ordered ZnGa1.5Al0.25In1.25 (C2/m, no. 12) by HSE06 (remark: doubtful: it includes the strain energy of another functional's geometry) => Zn2Ga3Al3–Zn2Ga3In3 mixing energy (Immm endmembers as reference) 19.91 meV atom⁻¹
HfZrMo2Si2 (Pmn21) by AM05 => DOS within ~0.4 eV of EF 0.470 states/eV per atom
As1 P1 Rh1 (100) surface (P2_1/c, no. 14), 10.9 Å thin film by LDA (remark: doubtful: it includes the strain energy of another functional's geometry) => surface formation energy 1.37 J m-2
HfZrCSb (P-3m1), neutral C interstitial, 32-atom cell by r2SCAN => greatest distance moved by any host atom 0.650 Å